DFT results

| crystal | case | theory | d_max(Al-O) within the adsorbate [Å] | d_max(C-O) within the adsorbate [Å] | d_max(Al-H) within the adsorbate [Å] |
|---|---|---|---|---|---|
| AlH2(acac) adsorbed on Al/Cu-terminated θ-CuAl2(101) | acac: acetylacetonate | rev-vdW-DF2 | 1.85 | 1.48 | 1.81 |